crystal & symmetry & functional & result \\
\hline
tetragonal Cs₂CaBr₄ & I4/mmm & r2SCAN+rVV10 & volume 40.3 Å³ per atom \\
ZrAu & P4/mmm & r2SCAN & computed energy gap 0.00 eV \\